Simulation summary

1. Ba3Fe2HfO8 (space group P-3m1): r2SCAN+U largest local spin moment inside an integration sphere 3.63 μB
2. La3PTe2 (space group P-3m1): r2SCAN+rVV10 intensity reflection coefficient at 450 nm 26 %, intensity reflection coefficient at 550 nm 20 %, intensity reflection coefficient at 633 nm 13 %, intensity reflection coefficient at 650 nm 13 %
3. RuIrPdPt (space group P4mm): r2SCAN meta-GGA ε″ (interband, 0.5 eV) 211, ε″ (interband, 0.75 eV) 149, ε″ (interband, 1 eV) 97, ε″ (interband, 1.25 eV) 71, ε″ (interband, 1.5 eV) 58, ε″ (interband, 2 eV) 29
4. RhInSn (space group F-43m): r2SCAN meta-GGA 4d orbital population per Rh atom (occupied states) 8.5, centre of gravity of the occupied Rh 4d states with respect to the Fermi energy -2.43 eV, 5s orbital population per In atom (occupied states) 1.1, centre of gravity of the occupied In 5s states with respect to the Fermi energy -6.04 eV, 5p orbital population per In atom (occupied states) 1.9, centre of gravity of the occupied In 5p states with respect to the Fermi energy -3.70 eV
5. CuCN2 (space group Cmcm): HSE06 hybrid DFT theoretical Eg 2.00 eV
6. SrHfO3 (space group Imma): r2SCAN meta-GGA elastic modulus c44 88.1 GPa, elastic modulus c55 66.7 GPa, elastic modulus c66 81.9 GPa
7. RaFe2S3 (space group Amm2): r2SCAN meta-GGA Fe spin moment magnitude (with SOC) 3.11 μB
8. Na2Cu2Si4O11·2H2O (space group P-1): r2SCAN+U hull distance 9 meV/atom, volumetric mass density 3.06 g/cm^3
9. Tl2TcCl6 (space group Fm-3m): r2SCAN+rVV10 electron effective mass 1.90 mₑ
10. Y6Si2Te3S (space group C2/m): r2SCAN+rVV10 free-carrier plasma frequency 3.48 eV, √⟨v_F²⟩ 6.20 ×10⁵ m/s, electrical resistivity times electron MFP 26.2 ×10⁻¹⁶ Ω m², ħω_p,min 2.65 eV, largest intraband plasma frequency 3.91 eV, resistivity–mean free path product along the best axis 20.4 ×10⁻¹⁶ Ω m²
11. Y4Pd3Au (space group Pmm2): r2SCAN meta-GGA 4d orbital population per Y atom (occupied states) 1.9, centre of gravity of the occupied Y 4d states with respect to the Fermi energy -2.19 eV, 4d orbital population per Pd atom (occupied states) 9.3, centre of gravity of the occupied Pd 4d states with respect to the Fermi energy -3.35 eV, 5d orbital population per Au atom (occupied states) 9.5, centre of gravity of the occupied Au 5d states with respect to the Fermi energy -5.37 eV
12. CaPd14Bi (space group P4/mmm): r2SCAN meta-GGA principal component of the electric field gradient at the calcium site -0.62 ×10²¹ V/m², Ca quadrupolar asymmetry parameter ηQ 0.00, Ca quadrupolar coupling constant CQ (absolute value) 0.610 MHz, highest ν_NQR(Ca) 0.131 MHz, principal component of the electric field gradient at the bismuth site -0.94 ×10²¹ V/m², Bi quadrupolar asymmetry parameter ηQ 0.00
13. Sc4CoPt3 (space group Pmmm): r2SCAN meta-GGA Co spin moment magnitude (with SOC) 1.64 μB
14. Ti5TaIr6 (space group Immm): r2SCAN meta-GGA ε″ (interband, 3 eV) 25, ε″ (interband, 5 eV) 15
15. ScRh4PdGa2 (space group P4/mmm): r2SCAN meta-GGA principal component of the electric field gradient at the palladium site 0.27 ×10²¹ V/m², Pd quadrupolar asymmetry parameter ηQ 0.00, Pd quadrupolar coupling constant CQ (absolute value) 4.23 MHz, highest ν_NQR(Pd) 1.27 MHz
16. BaAgAu2Ga2 (space group P-3m1): r2SCAN meta-GGA free-carrier plasma frequency 4.98 eV, √⟨v_F²⟩ 7.29 ×10⁵ m/s, electrical resistivity times electron MFP 16.6 ×10⁻¹⁶ Ω m², ħω_p,min 1.14 eV, largest intraband plasma frequency 6.05 eV, resistivity–mean free path product along the best axis 11.4 ×10⁻¹⁶ Ω m²